First-principles data

| Compound | Symmetry | System | Theory | Remark | Result |
|---|---|---|---|---|---|
| a-In–Ga–Zn–O with cation ratio In:Ga:Zn = 5:1:6 | - | Zn atom (bonded to 4 O; 3.23 Å from the defect) at an O vacancy (charge 0; the missing O was bonded to 3 In and 1 Zn; nearest metals Zn at 1.6 Å, In at 2.1 Å, In at 2.3 Å, In at 2.8 Å and In at 2.9 Å) | r²SCAN | not checked against measurements; a learned potential made the glass; with the core hole its sign may differ | ΔEB(Zn 1s, initial state) with respect to the pristine-film Zn average 0.17 eV; defect-induced initial-state shift in the Zn 1s binding energy of the same atom 0.10 eV |
| the reaction SiH3Cl* → SiH2Cl* + H* on Si-terminated TaSi2(10-12) precovered with 6.5 I per nm² | - | 1.53 nm² cell | RPBE//rev-vdW-DF2 | the barrier may be far too high, as the path may not begin at the reactant's lowest pose; the surface itself rearranges; the layer rearranges into a higher form than its reference, and a lower one may exist; the search may have missed a lower arrangement of the layer; getting through the layer probably has a higher barrier; it binds differently on the clean surface | transition-state energy relative to that on the clean surface, both referenced to the gas phase 2.10 eV |
| ferroelectric lithium tantalate | #161 | substitutional gold impurity at the lithium site, chemical potentials referenced to the elemental phases | rev-vdW-DF2 with HSE06 band edges | not checked against measurements | defect formation energy with EF halfway between the VBM and CBM 5.85 eV; ground-state defect charge for EF − EV = Eg/2 0.00 e |
| Si-Si bond breaking in SiHF-Si by OH⁻/N(CH3)4⁺ in water, edge site, ten-atom Si cage with H termination, (100)-face cluster model | - | associative reaction path, 1 M etchant as a preformed complex, 3 added explicit waters | ωB97M-V/SMD//B3LYP-D4 | this method missed its lab check; the change with temperature is unreliable; rough, as its top isn't a saddle | Gibbs free energy barrier at 80 °C (largest rise from the reactants or any preceding minimum) 34.1 kJ mol⁻¹; lg(k/s⁻¹) per bond from Eyring theory at 80 °C and c(preassociated etchant) = 1 mol/L 7.8 |
| a bilayer of GaSe-type Ga2SeTe (Se-Ga-Ga-Te from the bottom) on GaSe-type Ga2SeTe (Te-Ga-Ga-Se from the bottom) midway between AbbA BccB and AbbA CaaC stacking | - | sites lettered from the bottom, anions in capitals | LDA | not checked against measurements | ΔE_stack w.r.t. AbbA BccB 19.97 meV per unit cell; d_int (distance between the layers' facing atomic planes) 3.167 Å |
| reaction Mo((CH3)3CN)2(N(CH3)2)2* → Mo((CH3)3CN)2(CH3NCH2)(N(CH3)2)* + H* on Si-terminated tetragonal MoSi2(112) precovered with 3.6 I per nm² | - | slab area 1.65 × 10⁻¹⁴ cm² per cell | rev-vdW-DF2 | this method missed its lab check on clean surfaces' barriers | reaction barrier measured from the adsorbed reactant 1.65 eV |
| β-Ga2O3 | C2/m | Fe on Ga's site next to Zn on Ga's site, charge 0, spin 2, on the Ga site with 4 O at a mean 1.84 Å and the Ga site with 6 O at a mean 2.00 Å, about C1 symmetry, nucleus: Zn with 4 O at 1.90 to 2.03 Å, part of the defect, 3.37 Å from the atom with the most spin | r2SCAN on HSE06 geometries | - | quadrupole coupling constant of ⁶⁷Zn 22.8 MHz; N↑ − N↓ in the atom's Voronoi cell 0.007 electrons |
| the reaction Rh(CH2CHCHCH2)(Cp)* + O* → Rh(Cp)* + CH2CHCHCH2O* on Rh(211) precovered with 7.9 O per nm² | - | 1.78 nm² cell | optB88-vdW//rev-vdW-DF2 | the same calculation in rev-vdW-DF2 missed its lab check on clean surfaces' barriers; the layer rearranges into a higher form than its reference, and a lower one may exist | activation energy relative to the separately adsorbed reactants 2.10 eV |
| H2 adsorbed on the mixed aluminum/rhodium-terminated (110) face of RhAl already covered with 13.8 hydrogen atoms per square nanometer | - | slab area 1.01 × 10⁻¹⁴ cm² per cell | rev-vdW-DF2 | - | net adsorbate charge (Bader partitioning of the electron density) 0.00 e; adsorption-induced work function change -0.01 eV; highest harmonic vibrational frequency of the adsorbate 4279 cm-1 |
| a 3-atom Mn cluster on θ-TaN(0001), with a full layer of NH in the places of the next N | - | lowest form found, unreacted with the surface | r2SCAN+rVV10 | this method missed its lab check; rests on an intact structure that is metastable against reacting with the surface; the program warned about an electronic state; the slab's magnetism may be an artefact; an idealized termination | Eb/n relative to isolated adatoms (positive = attractive) -0.46 eV; reaction energy for cluster(N) → cluster(N−1) + isolated adatom, all adsorbed -0.79 eV; Eb = (E_slab + n E_atom − E_cluster/slab)/n 2.17 eV |
| alpha-alumina | - | substitutional hafnium impurity at the aluminum site neighboring an oxygen vacancy defect, charge +1, atom: Hf with 5 O at 1.99 to 2.27 Å, part of the defect | PBEsol ΔSCF on r2SCAN geometries | such values missed their lab check, which had only other elements; the frozen core may make Hf's shifts 10 to 20% too large | Hf 4f core-level binding energy shift relative to substitutional Hf on the Al site in charge state +1 -0.15 eV |
| (CH3)2NNH2* → N(CH3)2* + NH2* on CH2CHCHCH2-precovered Ru(0001) (2.0 CH2CHCHCH2/nm²) | - | slab area 1.02 × 10⁻¹⁴ cm² per cell | r2SCAN+rVV10//rev-vdW-DF2 | the same calculation in rev-vdW-DF2 missed its lab check on clean surfaces' barriers; any barrier to entering the layer is left out | ETS − E(gas-phase reactant) -0.98 eV |
| surface-fluorinated monoclinic ZrO2(-111) (F coverage: 18.0 atoms/nm²) | - | reaction Zr* + 4 F* + SiCl4(g) → Zr vacancy + ZrF3Cl(g) + SiFCl3(g) at a top Zr atom (originally bonded to 6 F; already out on the surface, 6.4 Å from its lattice site), rebuilt surface, 1.33 nm² simulation cell | HSE06-D3(BJ)//r2SCAN+rVV10 | r2SCAN+rVV10 missed its lab check on which materials etch; the surface has many rebuilt forms, and lower ones may exist; the surface is metastable, as it has a lower form | overall energy of reaction per atom etched 2.17 eV |
| oxidation of the Si-Si linkage in SiH2(SiH3)-SiH3 (a molecular model of silicon) in aqueous media with H2O2 as the oxidant | - | 1 M etchant, +2 explicit H2O, multi-step oxidation | r2SCAN-D4/SMD//B3LYP-D4 | this method missed its lab check; the change with temperature is unreliable | log10(k_Eyring/s⁻¹) per bond at 80 °C with 1 mol/L etchant -5.8 |
| a-In–Ga–Zn–O with cation ratio In:Ga:Zn = 4:1:1 | - | In atom (with a share of the trapped electrons; neighbours O at 2.08, 2.09, 2.15 and 2.22 Å; nearest metal In at 3.08 Å; 2.03 Å from the defect) at an O vacancy (charge 0; the missing O was bonded to 4 In; nearest metals In at 1.8 Å, In at 2.0 Å, In at 2.4 Å, In at 2.7 Å and In at 3.6 Å) | LAK on r2SCAN geometries | such values missed their lab check, which had only other elements; a learned potential made the glass; it may ionize in a larger cell | ¹¹⁵In NQCC (C_Q) 289 MHz; asymmetry parameter η of the electric field gradient tensor 0.33 |
| 4H-silicon carbide | #186 | substitutional cadmium impurity at the silicon site, 4H phase, q = -2, Si lattice site with 4 Si–C distances of 1.88–1.89 Å | r²SCAN | - | ⟨q_Bader⟩ over 4 C atoms at 2.2 Å from the defect centre -2.56 e; ⟨q_Bader⟩ over 12 Si atoms at 3.1 Å from the defect centre 2.74 e |
| aqueous conversion of [Mn(SO4)2(H2O)4]²⁻ (octahedral, sextet, ligand bound by 2 sulfuryl O) to [Mn(SO4)2(H2O)3]²⁻ (octahedral, sextet, ligand bound by 3 sulfuryl O) | - | balanced by liquid water; ligand, in any protonation state: sulfate | LC-ωPBE-D3(BJ)/SMD//B3LYP-D4 with no outer waters | not checked against measurements | standard Gibbs free energy change at 25 °C 2.9 kJ mol⁻¹ |
| Si–O bond cleavage in SiF3-OSiH3 (a cluster model of SiO2) by H3PO4 in aqueous solution | - | 4 extra explicit H2O, [etchant] = 1 M, associative pathway | LC-ωPBE-D3(BJ)/SMD//B3LYP-D4 | this method missed its lab check | Gibbs free energy of the reactant complex relative to the separated reactants at 25 °C 18.8 kJ mol⁻¹; activation free energy from the separated reactants to the first transition state (Si–O bond formation) at 25 °C 21.5 kJ mol⁻¹; Gibbs energy change from the separated reactants to the first intermediate (adduct) at 25 °C -1.0 kJ mol⁻¹; Gibbs free energy change ΔG on going from the separated reactants to the second TS (Si–O bond formation) at 25 °C 30.8 kJ mol⁻¹; Gibbs free energy of the second intermediate (adduct) relative to the separated reactants at 25 °C 3.0 kJ mol⁻¹; ΔG(separated reactants → adduct IM3) at 25 °C 13.8 kJ mol⁻¹ |
| diamond cubic Si | Fd-3m | Al on Si's site next to interstitial Li, charge 0, C3v symmetry, local vibrational mode: the only one, shared by the defect's Al and Li | r²SCAN | - | harmonic vibrational wavenumber 532 cm-1; ω_harm (64-site cell, 1 k-point) 544 cm-1; ω_harm (⁶Li substituted for ⁷Li at the defect Li) 542 cm-1; ω_harm (²⁸Si → ³⁰Si at one Si 2.37 Å from defect Al) 529 cm-1 |
| clean Ir(111) | - | band of the C-H stretch of CH3 bonded to N (the higher in wavenumber of 2 such; 4 modes per cell) at the reacting site after the step Hf(NMe2)4 → Hf(NMe2)3* + NMe2*, computational cell 1.0 nm² in area | GGA-PBEsol | the product may have lower forms | mean length of the bonds involved in the stretch 1.111 Å |
| aluminum nitride | - | substitutional oxygen impurity at the nitrogen site neighboring a substitutional zirconium impurity at the aluminum site, charge +1, spin 1/2, about Cs symmetry, nucleus: Al with 4 N at 1.87 to 1.90 Å, 3.3 Å from the atom with the most spin | DD-PBE0 on HSE06 geometries | the isotropic part lacks core polarization | a_iso(²⁷Al) 19.6 MHz; b(²⁷Al) = (A∥ − A_iso)/2 1.51 MHz |
| bixbyite In2O3 | Ia-3 | Mo on In's site, charge +2, spin 1/2, on the In site with 6 O at a mean 2.19 Å, about C2 symmetry, nucleus: In with 6 O at 2.17 to 2.22 Å, 5.12 Å from the atom with the most spin | HSE | the isotropic part lacks core polarization | isotropic part of the ¹¹⁵In hyperfine interaction 7.44 MHz; anisotropic ¹¹⁵In hyperfine interaction constant b (A∥ = a + 2b) 0.24 MHz |
| gaseous MoCl5(NH2) | - | name: amidopentachloromolybdenum | binary-encounter-Bethe (BEB) theory on G0W0 levels//ωB97X-D3(BJ) | not checked against measurements | electron collisional ionisation rate coefficient in a Maxwellian plasma with kT_e = 2 eV 5.7e-16 m³/s; electron collisional ionisation rate coefficient in a Maxwellian plasma with kT_e = 3 eV 5.2e-15 m³/s; electron collisional ionisation rate coefficient in a Maxwellian plasma with kT_e = 5 eV 3.6e-14 m³/s; electron collisional ionisation rate coefficient in a Maxwellian plasma with kT_e = 10 eV 1.8e-13 m³/s |
| OH-terminated α-cristobalite SiO2(101), 4.9 single SiOH/nm² | - | reaction O-Si(OEt)3* + H2O + H2O → O-Si(OH)(OEt)2* + EtOH + H2O (co-reactant's ligand exchange; following O-H* + Si(OEt)4 → O-Si(OEt)3* + EtOH; the grafted Si is bonded to one O of the surface), slab model with a 1.63 nm² lateral cell | transition-state theory on ωB97M-V//r2SCAN+rVV10 with a CCSD(T) cluster correction | r2SCAN+rVV10 missed its lab check on barriers; a lower path may exist | log10 of the rate constant in s⁻¹ from the adsorbed state at 100 °C -9.6; log10 of the rate constant in s⁻¹ from the adsorbed state at 200 °C -5.2; log10 of the rate constant in s⁻¹ from the adsorbed state at 300 °C -2.3; log10 of the rate constant in s⁻¹ from the adsorbed state at 400 °C -0.3 |